Calculated properties

1. K₂TaNbO₆ [P4mm], gap: HSE06, wavelength: 589, thickness: 500: r2SCAN with independent particles and HSE06's gap, where absorption reaches 1 per μm (remark: by direct transitions alone, 0.88 eV above the indirect gap) threshold energy hν for an absorption coefficient of 1 per micron 3.85 eV